At the r2SCAN+rVV10 level, a parallel bilayer of GaSe-type GaTe sliding from AbbA BccB to AbbA CaaC stacking (sites lettered from the bottom, anions in capitals) (remark: not checked against measurements) shows a monolayer 2D elastic constant C12 of 14.5 N/m.